Simulation summary

formula; symmetry; case; method; remark; result
gas-phase ion-pair formation e⁻ + Cr(CO)4(CNMe) → Cr(CO)3(CNMe)⁻ + CO⁺ + e⁻; -; CNMe: methyl isocyanide; B2GP-PLYP-D3(BJ)//ωB97X-D3(BJ); "not checked against measurements; spin-contaminated"; thermochemical threshold energy at 0 K 14.68 eV
F-terminated m-HfO2(-111) (18.3 F nm⁻²); -; "surface Hf atom (bonded to 6 F, and to N of the adsorbate; 0.2 Å below the adsorbate-free surface's top heavy atom) beside intact adsorbed HfCp(NMe2)3, 0.76 nm⁻² coverage"; HSE06 ΔSCF on r2SCAN+rVV10 geometries; "its lab check passed, but had no case like this; the surface is metastable, as it has a lower form; a bond of the surface opens; less sure, as electrons probably drifted into a level that the hole pulls down; less sure for a transition metal in a compound"; core-level Hf 4f7/2 binding-energy shift (relative to the substrate's own line) 1.52 eV
amorphous InGaZnO_x (In/Ga/Zn molar ratio 4/1/1); -; "O atom (bonded to 1 In and 2 Zn; 3.71 Å from the defect) at an O vacancy (charge 0; the missing O was bonded to 3 In and 1 Zn; nearest metals In at 1.9 Å, In at 2.2 Å, Zn at 2.5 Å, In at 2.6 Å and Ga at 3.2 Å)"; r2SCAN; "such values missed their lab check; a learned potential made the glass"; "quadrupole coupling C_Q of ¹⁷O 4.59 MHz; field-gradient asymmetry η 0.26"
Si-C bond oxidation of Si(OH)2F-CH2SiH3 (cluster model for SiC or SiCO) by aqueous H2O2/F⁻; -; extra explicit H2O: 3, etchant: 1 M and preassociated, oxidation: multistep; B3LYP-D4/C-PCM; this method missed its lab check; Gibbs energy rise at 25 °C (between the two points that set ωB97M-V's barrier) 123.3 kJ/mol
β-Si3N4(0001) with surface densities of 6.0 NH2/nm² and 6.0 NH/nm²; -; etch step (*N)2(*NH)SiF + HCl(g) → (*N)(*NH)SiClF + *NH (HCl breaking the Si-N back bond (to *N)), A = 1.50 nm² per surface cell; r2SCAN+rVV10; the saddle covers only a later part of the step; "zero-point correction to the activation barrier (from the adsorbed state) -0.03 eV; zero-point correction to the transition-state energy (relative to the separated reactants) 0.12 eV"
Mg substituting for Si at the (112)[1-10] symmetric tilt grain boundary in C11b WSi2; -; one solute atom per 0.82 nm²; PBEsol; "not checked against measurements; the solute relaxes over 1 Å off that site"; segregation energy from a substitutional site in bulk WSi2 (negative if bound) (most stable site) -0.63 eV
Pd adatom on single-layer 1T-HfS2; -; adsorption only, no surface reaction; r2SCAN+rVV10; this method missed its lab check; binding energy against the free atom (positive if bound) 3.67 eV
A-La2O3; -; complex of Zr replacing La and an O vacancy, charge -2, spin 3/2, on the O site with 4 La at a mean 2.39 Å, about C3v symmetry, nucleus: O with 1 Zr at 2.06 Å and 3 La at 2.41 to 2.61 Å, 2.61 Å from the atom with the most spin, mean of 3 alike; HSE06; -; "isotropic ¹⁷O hyperfine coupling a -1.68 MHz; axial ¹⁷O hyperfine coupling b (A∥ = a + 2b) 1.24 MHz; quadrupole coupling eQVzz/h of ¹⁷O -1.27 MHz; field-gradient asymmetry η 0.80; net spin on the atom (in its Voronoi cell) 0.113 electrons; net s spin on the atom (in its PAW sphere) 0.001 electrons"
amorphous InGaZnO_x (In/Ga/Zn molar ratio 2/1/2); -; "Zn atom (bonded to 4 O; 2.72 Å from the defect) at interstitial H (charge +1; as a hydroxyl; nearest metals Zn at 2.5 Å, In at 2.7 Å, Zn at 2.7 Å, In at 2.8 Å and In at 3.5 Å)"; r2SCAN; "not checked against measurements; a learned potential made the glass; includes a lasting rearrangement of the glass; without the cell's charged background, about 0.2 eV higher per unit of positive charge; with the core hole its sign may differ"; "initial-state Zn 1s binding-energy shift (relative to its element's mean in the defect-free film) 0.12 eV; initial-state Zn 1s binding-energy shift (relative to the same atom without the defect) -0.05 eV"
wurtzite AlN; P63mc; Y on Al's site next to Zr on Al's site, in its lowest form at each charge; HSE06; not checked against measurements; "relaxation volume (charge 0) 21.5 Å³; slope of the formation energy with tensile biaxial strain in the (001) plane (charge 0) -589 meV/%; slope of the formation energy with tensile strain under uniaxial stress along [100] (charge 0, minimum over orientations) -230 meV/%; slope of the formation energy with tensile strain under uniaxial stress along [100] (charge 0, maximum over orientations) -199 meV/%"
diffusion of the pair of substitutional Mo and a vacancy on Ni sites along the Σ5 (310)[001] symmetric tilt grain boundary in CsCl-type NiAl; -; -; RPBE; not checked against measurements; segregation energy from the same defect in bulk NiAl (negative if bound) -0.91 eV
the reaction MoCp(CO)2(NO)* + H* → Mo(CO)2(NO)* + CpH* on Mo(111); -; -; optB88-vdW//rev-vdW-DF2; "the same calculation in rev-vdW-DF2 missed its lab check; an adsorbate's ring lies on the surface, and has nearly left its metal; the saddle is only one stage's, and another may be higher; DFT didn't follow the whole path"; activation barrier from the separately adsorbed reactants 1.54 eV